DFT results

Within r2SCAN+rVV10, a CuInP2S6-type monolayer of CuInP2Se6 in its polar form (the polar form is taken with its dipole pointing up, in an applied vertical field D/ε0, positive upward, atoms held fixed) (remark: not checked against measurements) is found to have an out-of-plane electronic sheet polarizability divided by ε_0 (slope of the potential step as a function of field) of 5.49 Å.
Within DFT (PBEsol), a CuInP2S6-type monolayer of CuInP2S6 in its polar form (the polar form is taken with its dipole pointing up, in an applied vertical field D/ε0, positive upward, atoms held fixed) (remark: not checked against measurements) is found to have an out-of-plane electronic sheet polarizability divided by ε_0 (slope of the potential step as a function of field) of 5.17 Å.
a 3-layer stack of BN in Ab Bc Ca stacking (sites lettered from the bottom, anions in capitals, in an applied vertical field D/ε0, positive upward, atoms held fixed) was studied in HSE06 on r2SCAN+rVV10 geometries (remark: not checked against measurements), where its out-of-plane electronic sheet polarizability divided by ε_0 (slope of the potential step as a function of field) equals 6.05 Å.
Within HSE06 on r2SCAN+rVV10 geometries, a bilayer of MoSSe (S-Mo-Se from the bottom) on MoSSe (Se-Mo-S from the bottom) in AbA BcB stacking (sites lettered from the bottom, anions in capitals, in an applied vertical field D/ε0, positive upward, atoms held fixed) (remark: not checked against measurements) is found to have an out-of-plane electronic sheet polarizability divided by ε_0 (slope of the potential step as a function of field) of 10.60 Å.
bilayer α-In2Se3 with AcBbA BcCaB stacking (tetrahedral sides facing each other) (anions in capital letters, lowest plane first, electric field D/ε0 applied along the stacking axis, positive bottom to top, atoms not allowed to move) was studied in rev-vdW-DF2 (remark: not checked against measurements), where its out-of-plane electronic sheet polarizability divided by ε_0 (slope of the potential step as a function of field) equals 17.34 Å.
a 0°-aligned heterobilayer with a MoS2 bottom layer, a WS2 top layer and the stacking sequence AbA BcB (atomic planes lettered upward, capitals mark anions, mismatch taken up by strain, field D/ε0 applied normal to the layers, positive when directed upward, atomic coordinates frozen) was studied in rev-vdW-DF2 (remark: not checked against measurements), where its out-of-plane electronic sheet polarizability divided by ε_0 (slope of the potential step as a function of field) equals 10.41 Å.
Within rev-vdW-DF2, bilayer PtS2 (antiparallel, AbC AcB stacking) (anions in capital letters, lowest plane first, electric field D/ε0 applied along the stacking axis, positive bottom to top, atoms not allowed to move) (remark: not checked against measurements) is found to have an out-of-plane electronic sheet polarizability divided by ε_0 (slope of the potential step as a function of field) of 9.27 Å.
an α-In2Se3-type monolayer of In2S3 in its polar form (the polar form is taken with its fourfold metal below and sixfold above, in an applied vertical field D/ε0, positive upward, atoms held fixed) was studied in r2SCAN+rVV10 (remark: not checked against measurements), where its out-of-plane electronic sheet polarizability divided by ε_0 (slope of the potential step as a function of field) equals 7.68 Å.
the polar AbA BcB configuration of parallel bilayer MoS2 (anions in capital letters, lowest plane first, electric field D/ε0 applied along the stacking axis, positive bottom to top, atoms not allowed to move) was studied in DFT (LDA) (remark: not checked against measurements), where its out-of-plane electronic sheet polarizability divided by ε_0 (slope of the potential step as a function of field) equals 10.36 Å.
bilayer WSSe with the S–S interface (Se–W–S/S–W–Se) and AbA BcB stacking (anions in capital letters, lowest plane first, electric field D/ε0 applied along the stacking axis, positive bottom to top, atoms not allowed to move) was studied in r2SCAN+rVV10 (remark: not checked against measurements), where its out-of-plane electronic sheet polarizability divided by ε_0 (slope of the potential step as a function of field) equals 10.65 Å.
Within r2SCAN+rVV10, bilayer HfS2 (antiparallel, AbC AcB stacking) (anions in capital letters, lowest plane first, electric field D/ε0 applied along the stacking axis, positive bottom to top, atoms not allowed to move) (remark: not checked against measurements) is found to have an out-of-plane electronic sheet polarizability divided by ε_0 (slope of the potential step as a function of field) of 9.28 Å.
Within HSE06 on r2SCAN+rVV10 geometries, bilayer HfSe2 (antiparallel, AbC AcB stacking) (anions in capital letters, lowest plane first, electric field D/ε0 applied along the stacking axis, positive bottom to top, atoms not allowed to move) (remark: not checked against measurements) is found to have an out-of-plane electronic sheet polarizability divided by ε_0 (slope of the potential step as a function of field) of 10.18 Å.
Within rev-vdW-DF2, a two-layer H-MoTe2 slab with parallel orientation and AbA-BcB stacking order (anions in capital letters, lowest plane first, electric field D/ε0 applied along the stacking axis, positive bottom to top, atoms not allowed to move) (remark: not checked against measurements) is found to have an out-of-plane electronic sheet polarizability divided by ε_0 (slope of the potential step as a function of field) of 12.79 Å.
Within HSE06 on r2SCAN+rVV10 geometries, bilayer SnSe2 (antiparallel, AbC AcB stacking) (anions in capital letters, lowest plane first, electric field D/ε0 applied along the stacking axis, positive bottom to top, atoms not allowed to move) (remark: not checked against measurements) is found to have an out-of-plane electronic sheet polarizability divided by ε_0 (slope of the potential step as a function of field) of 10.53 Å.
a 3-monolayer WS2 film with AbA–BcB–CaC stacking order (anions in capital letters, lowest plane first, electric field D/ε0 applied along the stacking axis, positive bottom to top, atoms not allowed to move) was studied in r2SCAN+rVV10 (remark: not checked against measurements), where its out-of-plane electronic sheet polarizability divided by ε_0 (slope of the potential step as a function of field) equals 15.30 Å.